Calculated properties

Formula  System  Functional  Remark  Electric quadrupole coupling constant C_Q of the O-17 nucleus [MHz]  EFG asymmetry parameter η
low-density a-InGaZnO$_4$ model with ρ = 5.53 g·cm⁻³  O atom (bonded to 2 In and 1 Ga; 3.55 Å from the defect) at interstitial H (charge +1; as a hydroxyl; nearest metals Ga at 2.5 Å, In at 2.7 Å, In at 2.7 Å, In at 2.8 Å and Zn at 3.1 Å)  r2SCAN  such values missed their lab check; a learned potential made the glass  4.61  0.30